DFT results

According to OFR2, TiPt2Se3Te3 (P3m1, trigonal) (with the lattice vectors of HfPt2Se3Te3) has a N(E) within ~0.2 eV of EF of 0.290 states/eV per atom. According to GGA-PBEsol, Ir2Al3 (I4/mmm) has a N(E) within ~0.2 eV of EF of 0.605 states/eV per atom. According to r2SCAN meta-GGA, AcAgSeO6 (P312, trigonal) has a N(E) within ~0.2 eV of EF of 0.865 states/eV per atom. At the DFT-LDA level, AlPd3 (Pm-3m, cubic) shows a N(E) within ~0.2 eV of EF of 0.821 states/eV per atom and an average Fermi velocity of 3.458 10⁵ m/s. According to GGA-PBEsol, PtCoGeSi (P4mm) (on the lattice of PtTiGeSi) (remark: doubtful) has a N(E) within ~0.2 eV of EF of 0.706 states/eV per atom. According to LAK, Pt4NiCu5 (P4/mmm, tetragonal) has a N(E) within ~0.2 eV of EF of 0.801 states/eV per atom, a spin polarization around the Fermi energy of -33.29 % and a maximum spin magnetic moment on a single atom of 0.712 Bohr magnetons. According to HSE06 hybrid DFT, L21 MnCo2Sn ([110] axis strained uniaxially by +2%) has a N(E) within ~0.2 eV of EF of 0.583 states/eV per atom, a spin polarization around the Fermi energy of -52.04 % and a maximum spin magnetic moment on a single atom of 3.815 Bohr magnetons. Measurements on unstrained MnCo2Sn (L2_1, Fm-3m) find an ordered moment of 3.6 μB (for Mn). At the GAM level, TiCo4Cu3 (I4/mmm, tetragonal) (at 9 gigapascals) (remark: doubtful) shows a N(E) within ~0.2 eV of EF of 1.152 states/eV per atom, a spin polarization around the Fermi energy of -72.46 % and a maximum spin magnetic moment on a single atom of 1.591 Bohr magnetons. At the PBEsol+SOC level, Ce2STeH2 (P-3m1) shows a N(E) within ~0.2 eV of EF of 2.114 states/eV per atom, a maximum spin magnetic moment on a single atom of 0.845 Bohr magnetons and a largest magnitude of the atomic orbital moment μL of 0.777 Bohr magnetons. At the rev-vdW-DF2 level, Y3RhAgPdGa3 (P-6, hexagonal) ([11-20] axis strained uniaxially by +1.5%) shows a N(E) within ~0.2 eV of EF of 0.787 states/eV per atom. At the GGA-PBEsol level, TiWCSi (R3m) (on the lattice of ZrWCSi) shows a N(E) within ~0.2 eV of EF of 0.627 states/eV per atom and an average Fermi velocity of 3.404 10⁵ m/s. According to r2SCAN meta-GGA, Mo2Co2Al (Immm, orthorhombic) has a N(E) within ~0.2 eV of EF of 0.966 states/eV per atom. At the GGA-PBEsol level, MnFe6Co (P4/mmm, tetragonal) ([001] axis strained uniaxially by +1.5%) shows a N(E) within ~0.2 eV of EF of 1.010 states/eV per atom, a spin polarization around the Fermi energy of 32.64 %, a maximum spin magnetic moment on a single atom of 2.273 Bohr magnetons, a strain energy Es of 1.175 meV atom⁻¹ and an axial stress under uniaxial loading (tensile positive) of 2.422 GPa. At the HSE06 hybrid DFT level, Pt5Zn (P4/mmm, tetragonal) shows a N(E) within ~0.2 eV of EF of 0.838 states/eV per atom. At the MS0 level, CaCo2Pb2 (I4/mmm, tetragonal) shows a N(E) within ~0.2 eV of EF of 0.367 states/eV per atom. At the DFT-LDA level, Cu2NiSn (R3m, rhombohedral) (at 7.5 gigapascals) shows a N(E) within ~0.2 eV of EF of 0.402 states/eV per atom. According to r2SCAN+rVV10, Ni2AsI (R3m, rhombohedral) (at 1 gigapascals) has a N(E) within ~0.2 eV of EF of 1.053 states/eV per atom and an average Fermi velocity of 2.738 10⁵ m/s. At the OFR2 level, Co7Sn (Fm-3m) (on the lattice of Pd7Sn) shows a N(E) within ~0.2 eV of EF of 1.010 states/eV per atom, a spin polarization around the Fermi energy of -59.76 % and a maximum spin magnetic moment on a single atom of 1.908 Bohr magnetons. At the GGA-PBEsol level, Hf2AlN (R3m) (on the lattice of Hf2InN) shows a N(E) within ~0.2 eV of EF of 0.377 states/eV per atom and an average Fermi velocity of 4.764 10⁵ m/s. At the r2SCAN meta-GGA level, diindium selenide (P6_3/mmc, hexagonal) shows a N(E) within ~0.2 eV of EF of 0.305 states/eV per atom. According to mBEEF, Mn3Au4In (I4/mmm) (remark: not the ground state) has a N(E) within ~0.2 eV of EF of 0.377 states/eV per atom, a spin polarization around the Fermi energy of -29.29 % and a maximum spin magnetic moment on a single atom of 4.227 Bohr magnetons. According to GGA-PBEsol, CoAu3 (Pm-3m) (on the lattice of CoPt3) has a N(E) within ~0.2 eV of EF of 1.408 states/eV per atom, an average Fermi velocity of 2.202 10⁵ m/s and a maximum spin magnetic moment on a single atom of 1.428 Bohr magnetons. According to vdW-DF3-opt1, BaPbNCl (Pmm2) (at 1.5 GPa) has a N(E) within ~0.2 eV of EF of 0.254 states/eV per atom and an average Fermi velocity of 4.205 10⁵ m/s. According to r2SCAN meta-GGA, Sc5Ir4Ga (P4/mmm, tetragonal) (with the lattice vectors of Sc5Co4Ga) (remark: doubtful) has a N(E) within ~0.2 eV of EF of 0.216 states/eV per atom.